We ran r²SCAN on W3Co2Al3 (space group P-62m) (on the lattice of Ti3Co2Al3) and found that its elastic constant C33 is 229.5 GPa, its elastic constant C44 is 77.28 GPa, its isotropic Poisson ratio (VRH) is 0.365, its v_L (polycrystal) is 5.043 km/s, its shear sound speed (polycrystalline) is 2.326 km/s and its Debye temperature Θ_D from the average sound velocity is 320.2 K.

We ran r²SCAN on Ta8Re (space group I4/mmm) and found that its elastic constant C33 is 340.6 GPa, its elastic constant C44 is 79.09 GPa, its isotropic Poisson ratio (VRH) is 0.332, its v_L (polycrystal) is 4.386 km/s, its shear sound speed (polycrystalline) is 2.202 km/s and its Debye temperature Θ_D from the average sound velocity is 282.7 K.

We ran r²SCAN on NbPt2Al5 (space group I4/mmm) and found that its elastic constant C33 is 240.2 GPa, its elastic constant C44 is 89.43 GPa, its isotropic Poisson ratio (VRH) is 0.291, its v_L (polycrystal) is 5.370 km/s, its shear sound speed (polycrystalline) is 2.915 km/s and its Debye temperature Θ_D from the average sound velocity is 389.9 K.

We ran r²SCAN on Pd5Ag2Se (space group I4mm) (on the lattice of Pd5Ag2Te) and found that its elastic constant C33 is 156.1 GPa, its elastic constant C44 is 25.99 GPa and its isotropic Poisson ratio (VRH) is 0.409.